Within rev-vdW-DF2, an ordered monolayer of the phosphonic acid C6H7O3P (R-PO(OH)2 → RPO3* + H2, R = phenyl) on clean Cu(111) (5.21 molecules/nm², 2 per cell) (remark: this kind of calculation missed its lab check; such tilts were far too large; includes a rearrangement of the surface; without spin, though the layer may be magnetic) is found to have a mean polar angle of the tail axes w.r.t. the surface normal of 17 degrees.